RPBE//r²SCAN+rVV10 gives the reaction N2H4 → NHNH2* + H* (dissociative adsorption) on pristine α-quartz SiO2(0001) reconstructed to close the surface with siloxane bridges (simulation box cross-sectional area: 1.44 nm2) (remark: r2SCAN+rVV10 missed its lab check on barriers; another bond may react more easily; may be largely strain; the saddle covers only part of the step; the saddle may be that of another motion) an E_a (from the adsorbed state) of 2.59 eV and an energy of the transition state with respect to the infinitely separated reactants of 2.87 eV.